HSE06 gives BaSO4 (Pnma) a theoretical band gap of 8.13 eV.